Within RPBE//rev-vdW-DF2, Ni(iPr-dad)2 adsorbed on Ni/Si-terminated NiSi(111) precovered with 3.9 I per nm² (1.54 nm² cell, iPr-dad: 1,4-diisopropyl-1,4-diazabutadiene) (remark: the same calculation in rev-vdW-DF2 missed its lab check on clean surfaces; it binds differently on the clean surface) is found to have an adsorption energy relative to that on the clean surface (positive = destabilized) of -0.30 eV.

CH3OH(ad) on a Mo(110) slab preloaded with 2.3 C5H4Et groups per nm² (1.75 nm² of surface per periodic cell) was studied in rev-vdW-DF2 (remark: this method missed its lab check on clean surfaces; the clean surface's cell may differ in width; it binds differently on the clean surface), where its adsorption energy relative to that on the clean surface (positive = destabilized) equals 0.36 eV.

Within rev-vdW-DF2, SiH3N(CH3)2 on Si-precovered (8.9 nm⁻²), Si-terminated Mo3Si(110) (1.35 nm² of surface per periodic cell) (remark: this method missed its lab check on clean surfaces; it binds differently on the clean surface) is found to have an adsorption energy relative to that on the clean surface (positive = destabilized) of 1.33 eV.

Within RPBE//rev-vdW-DF2, Al(N(CH3)2)3 adsorbed on Al/Sc-terminated Al3Sc(111) precovered with 3.4 N(CH3)2 per nm² (2.03 nm² of surface per periodic cell) (remark: the same calculation in rev-vdW-DF2 missed its lab check on clean surfaces; it binds differently on the clean surface) is found to have an adsorption energy relative to that on the clean surface (positive = destabilized) of 0.67 eV.

CH2(ad) on a Rh(111) slab preloaded with 1.9 C5H4Et groups per nm² (1.57 nm² of surface per periodic cell) was studied in rev-vdW-DF2 (remark: this method missed its lab check on clean surfaces; the clean surface's cell may differ in width), where its adsorption energy relative to that on the clean surface (positive = destabilized) equals 0.18 eV.

Within r2SCAN+rVV10//rev-vdW-DF2, Al(C2H5)3 adsorbed on the Al-terminated (110) face of Al3Ta after preadsorption of 5.0 C2H5 species per nm² (1.4 nm² of surface per periodic cell) (remark: the same calculation in rev-vdW-DF2 missed its lab check on clean surfaces; it may split as it lands; an adsorbed state may be short-lived; it binds differently on the clean surface) is found to have an adsorption energy relative to that on the clean surface (positive = destabilized) of 1.01 eV.

N2 adsorbed on the Ir(111) surface with 1.9 preadsorbed Cp ligands per nm² (1.61 nm² of surface per periodic cell) was studied in r2SCAN+rVV10//rev-vdW-DF2 (remark: the same calculation in rev-vdW-DF2 missed its lab check on clean surfaces; the layer has a lower arrangement that the search missed; the clean surface's cell may differ in width), where its adsorption energy relative to that on the clean surface (positive = destabilized) equals 0.01 eV.

NbBr5 adsorbed on the Si-terminated (10-12) face of NbSi2 after preadsorption of 6.5 CH3 species per nm² (1.53 nm² of surface per periodic cell) was studied in rev-vdW-DF2 (remark: this method missed its lab check on clean surfaces; the surface itself rearranges; includes a transfer of charge that depends on the cell, and is probably overstated; it may split as it lands; an adsorbed state may be short-lived; may include a further rebuilding of the surface; it binds differently on the clean surface), where its adsorption energy relative to that on the clean surface (positive = destabilized) equals 1.87 eV.

Within r2SCAN+rVV10//rev-vdW-DF2, SiH2Cl2/CoSi2(111) (Si-terminated) with 4.0 Cp/nm² preadsorbed (1.49 nm² of surface per periodic cell) (remark: the same calculation in rev-vdW-DF2 missed its lab check on clean surfaces; the layer has a lower arrangement that the search missed; the clean surface's cell may differ in width) is found to have an adsorption energy relative to that on the clean surface (positive = destabilized) of -0.09 eV.

Within rev-vdW-DF2, SiH3SiHSiH3 adsorbed on Co/Si-terminated CoSi(100) precovered with 3.2 Me-amd per nm² (1.56 nm² cell, Me-amd: N,N'-dimethylacetamidinate) (remark: this method missed its lab check on clean surfaces; the layer has a lower arrangement that the search missed; the clean surface's cell may differ in width) is found to have an adsorption energy relative to that on the clean surface (positive = destabilized) of 3.72 eV.

H2* on dmbd-precovered Ru(10-15) (1.8 dmbd/nm²) (1.69 nm² cell, dmbd: 2,3-dimethylbutadiene) was studied in optB88-vdW//rev-vdW-DF2 (remark: the same calculation in rev-vdW-DF2 missed its lab check on clean surfaces; an adsorbed state may be short-lived; it may split as it lands; the clean surface's cell may differ in width), where its adsorption energy relative to that on the clean surface (positive = destabilized) equals 0.07 eV.

Within rev-vdW-DF2, SiH3Cl adsorbed on the Si-terminated (011) surface of MnP-type RhSi (axes b < a < c) with 15.2 F per nm² adsorbed beforehand (1.58 nm² of surface per periodic cell) (remark: this method missed its lab check on clean surfaces; the surface itself rearranges; the layer rearranges into a lower form than its reference; an adsorbed state may be short-lived; the layer has a lower arrangement that the search missed; may include a further rebuilding of the surface; the layer is metastable; the clean surface was searched harder than the layer; it binds differently on the clean surface) is found to have an adsorption energy relative to that on the clean surface (positive = destabilized) of 0.35 eV.

MoI4 at Si-terminated MoSi2(112) (tetragonal polymorph) precovered by 6.5 CH3 per nm² (1.24 nm² of surface per periodic cell) was studied in rev-vdW-DF2 (remark: this method missed its lab check on clean surfaces; the surface itself rearranges; an adsorbed state may be short-lived; it may split as it lands; the layer has a lower arrangement that the search missed; may include a further rebuilding of the surface; it binds differently on the clean surface), where its adsorption energy relative to that on the clean surface (positive = destabilized) equals 2.95 eV.

Within optB88-vdW//rev-vdW-DF2, Ti(CH3)Cl3 on Si-terminated C54 TiSi2(111) with preadsorbed N(CH3)2 (3.7 nm⁻²) (1.36 nm² of surface per periodic cell) (remark: the same calculation in rev-vdW-DF2 missed its lab check on clean surfaces; an adsorbed state may be short-lived; it binds differently on the clean surface) is found to have an adsorption energy relative to that on the clean surface (positive = destabilized) of 0.41 eV.

Within rev-vdW-DF2, Al(CH3)2Cl adsorbed on Al-terminated γ-TiAl(110) precovered with 3.7 CH3CH(CH3)O per nm² (1.37 nm² of surface per periodic cell) (remark: this method missed its lab check on clean surfaces; an adsorbed state may be short-lived; the search may have missed a lower arrangement of the layer; it binds differently on the clean surface) is found to have an adsorption energy relative to that on the clean surface (positive = destabilized) of 0.83 eV.

Si3H8 adsorbed on Ni-terminated δ-Ni2Si(100) (axes b < a < c) precovered with 5.7 CO per nm² (1.05 nm² cell) was studied in rev-vdW-DF2 (remark: this method missed its lab check on clean surfaces; the layer rearranges into a higher form than its reference, and a lower one may exist; it may split as it lands; an adsorbate has partly split), where its adsorption energy relative to that on the clean surface (positive = destabilized) equals 2.05 eV.